MgPbS₂ [P3m1] was studied in r2SCAN, where its ρ equals 4.359 g/cm³, its average nearest-neighbour interatomic distance equals 2.544 Å, its cell parameter a equals 4.081 Å, its c lattice constant equals 7.809 Å and its mean bond length between the Mg site and its 4 nearest neighbours equals 2.470 Å.
ordered Ga₀.₅Al₀.₅Sb [P3m1] was studied in PBE, where its ρ equals 4.690 g/cm³, its average nearest-neighbour interatomic distance equals 2.691 Å, its cell parameter a equals 4.388 Å, its c lattice constant equals 7.224 Å and its mean bond length between the Sb site and its 4 nearest neighbours equals 2.694 Å.